Computed values

With r2SCAN meta-GGA, we obtain for Bi at the Ba position (Bi_{Ba}) (8-fold site) in beta-Ba2O4Ti (1/8 substitution) a total spin magnetic moment of the cell of 1 μ_B and a largest single-site spin moment (m_max) of 0.187 μ_B. With HSE06 hybrid DFT, we obtain for a (001) slab of aragonite CCaO3 (Pnma, No. 62) (11.9 Å thick film) an electron affinity χ of 0.68 eV. With HSE06 hybrid DFT, we obtain for Hf3InP (Cmcm, No. 63) a cell volume per atom of 20.8 Å³ per atom. Calculations on a (110) slab of Ba2CuZn (Amm2, No. 38) (9.8 Å thick film) with DFT-LDA yield a D(E) averaged from about 0.2 eV below to about 0.2 eV above E_F of 0.760 states/eV per atom.